First-principles data

Crystal	Symmetry	Theory	Remark	Result
Sr2InNbO6	P2_1/c, #14	DFT-r2SCAN	-	electron effective mass 1.80 m_e
La2Ni4P3	I-4m2, #119	DFT-r2SCAN	-	permittivity at 633 nm (ε1) 3.5; permittivity at 633 nm (ε2) 18
BaPd4Ga4	I4/m, #87	DFT-r2SCAN	-	plasma frequency 4.13 eV; rms Fermi velocity 6.56 ×10⁵ m/s; resistivity times mean free path 20.2 ×10⁻¹⁶ Ω m²; lowest plasma frequency 4.02 eV; highest plasma frequency 4.33 eV; resistivity times mean free path along best axis 18.2 ×10⁻¹⁶ Ω m²
Zr2TeSe	P4mm	DFT-r2SCAN	-	mean Bader basin volume (Zr) 17.2 Å³; mean Bader basin volume (Te) 31.9 Å³; mean Bader basin volume (Se) 26.3 Å³
Ca2CuAuN	P4/mmm, #123	DFT-r2SCAN	metallic, and in good metals electrons carry most of the heat	bulk over shear modulus 1.99; longitudinal sound speed 4.49 km/s; transverse sound speed 2.46 km/s; mean sound speed 2.75 km/s; Debye temperature 310 K; minimum lattice thermal conductivity 0.75 W/(m K)
BaMg2In	Cmcm, #63	DFT-r2SCAN	-	volume 32.2 Å³/atom
LaCuAgSi2	I-4m2, #119	DFT-r2SCAN	-	electrons per atom (filled shells, La 5d) 2.3; band centre from the Fermi level (filled shells, La 5d) -2.74 eV; electrons per atom (filled shells, La 4f) 0.2; band centre from the Fermi level (filled shells, La 4f) -1.97 eV; electrons per atom (filled shells, Cu 3d) 9.7; band centre from the Fermi level (filled shells, Cu 3d) -3.27 eV
Nb4GaC2Sb	P-6m2	DFT-r2SCAN	-	volume 15.2 Å³/atom
Ca2GaIrO6	P2_1/c, #14	DFT-r2SCAN	-	electrons per atom (filled shells, Ga 4s) 0.5; band centre from the valence band top (filled shells, Ga 4s) -7.64 eV; electrons per atom (filled shells, Ga 4p) 0.7; band centre from the valence band top (filled shells, Ga 4p) -5.43 eV; electrons per atom (filled shells, Ir 5d) 6.4; band centre from the valence band top (filled shells, Ir 5d) -4.50 eV
Ca2ZnGe	P21/m	DFT-r2SCAN	-	colour CIELAB (L*) 79; colour CIELAB (a*) 1; colour CIELAB (b*) 5; colour CIELAB (C*) 5
AcPdSb	P63/mmc	r2SCAN+rVV10	-	band centre from the Fermi level (filled shells, Sb 5s) -10.01 eV; electrons per atom (filled shells, Sb 5p) 3.6; band centre from the Fermi level (filled shells, Sb 5p) -3.19 eV
SrYMn2O6	Pmn2_1, #31	r2SCAN+U	-	nearest neighbours (Mn–O) 1.93 Å; nearest neighbours (Y–O) 2.30 Å; nearest neighbours (Sr–O) 2.44 Å
ZrGeTe4	Cmc2_1, #36	r2SCAN+rVV10	-	hole density of states mass 0.52 m_e; effective density of valence states at 300 K 9.5e+18 per cm³; distance to the next valence band 0.14 eV
Sr2NiFeO6	Fm-3m, #225	r2SCAN+U	-	volume 11.2 Å³/atom
Rb4Np3PuO12	Fmmm, #69	r2SCAN shifted to the HSE06 gap	-	refractive index at long wavelengths 2.20; electronic permittivity 4.82; refractive index at 589 nm 2.41; birefringence at long wavelengths 0.072; birefringence at 589 nm 0.232; onset of direct absorption at 1 per μm 2.36 eV
TlHgScF6	P312	DFT-r2SCAN	-	field gradient Vzz (F) 4.78 ×10²¹ V/m²; field gradient's asymmetry (F) 0.82
(H3O)2SiF6·2H2O	P2_1/c, #14	r2SCAN+rVV10	-	mean Bader basin volume (H) 1.5 Å³; mean Bader basin volume (Si) 2.3 Å³; mean Bader basin volume (O) 18.5 Å³; mean Bader basin volume (F) 14.0 Å³
BaLaPt2As2	P-3m1, #164	DFT-r2SCAN	-	absorption of a small sphere in water (400 to 700 nm) 18 μm²/μm³; absorption of a small sphere in water (700 to 1350 nm) 5.9 μm²/μm³
RbAgZnTe2	Cmme, #67	r2SCAN+rVV10	-	energy above hull 57 meV/atom; cohesive energy 2.75 eV/atom; density 5.25 g/cm³; formation energy with spin-orbit coupling -0.607 eV/atom
C8H26O4Pt2	P-1	r2SCAN+rVV10	-	nearest neighbours (H–O) 0.98 Å; nearest neighbours (H–C) 1.09 Å; nearest neighbours (C–O) 1.41 Å; nearest neighbours (Pt–C) 2.01 Å
ZrFe2GeC	Cmcm, #63	DFT-r2SCAN	-	volume 13.2 Å³/atom
RaFeF6	C2/m, #12	r2SCAN+U	-	volume 14.8 Å³/atom
Ca5Al2Sb	I4/mcm, #140	DFT-r2SCAN	-	site moments (Al) 0.07 μB; site moments (Sb) 0.06 μB
CsBaVF6	Imma, #74	r2SCAN+U	-	nearest neighbours (V–F) 1.91 Å; nearest neighbours (Ba–F) 2.51 Å; nearest neighbours (Cs–F) 2.92 Å
LiSr2Ge3	Fmmm, #69	DFT-r2SCAN	-	interband ε2 (0.5 eV) 9.2; interband ε2 (0.75 eV) 12; interband ε2 (1 eV) 12; interband ε2 (1.25 eV) 10; interband ε2 (1.5 eV) 8.0; interband ε2 (2 eV) 11
Ba2CuNpS5	Cmc21	DFT-HSE06	-	theoretical band gap 0.62 eV
Ti8AuSn2	C2/m, #12	DFT-r2SCAN	-	theoretical band gap 0.00 eV
CsLiTcI6	P312, #149	r2SCAN+rVV10	-	nearest neighbours (Tc–I) 2.74 Å; nearest neighbours (Li–I) 2.91 Å; nearest neighbours (Cs–I) 3.78 Å
Ba3Fe2O8	C2/m, #12	DFT-HSE06	-	theoretical least direct gap 1.93 eV
CoIn2NpO8	C2/m, #12	r2SCAN+U	-	nearest neighbours (Np–O) 1.87 Å; nearest neighbours (Co–O) 1.88 Å; nearest neighbours (In–O) 2.11 Å
Co3IrPt4	Pmma, #51	DFT-r2SCAN	-	resistivity times mean free path along worst axis 21.2 ×10⁻¹⁶ Ω m²; spin polarisation of current 15 %
SmCrB4	Pbam, #55	DFT-HSE06	4f levels left out	theoretical band gap 0.00 eV